Computed values

Within r²SCAN+rVV10, the reaction SiMe3* → SiMe2* + Me* (further dissociation; following SiMe3(NMe2) → SiMe3* + NMe2*; the grafted Si is bonded to one Rh of the surface) on adsorbate-free Rh(111) (slab model with a 0.99 nm² lateral cell) (remark: r2SCAN+rVV10's magnetism here may be an artefact) is found to have a Bader charge on the reacting Rh atom in the transition state of -0.07 e, a Bader charge on the reacting Si atom in the transition state of 2.34 e and a Bader charge on the reacting C atom in the transition state of -0.62 e.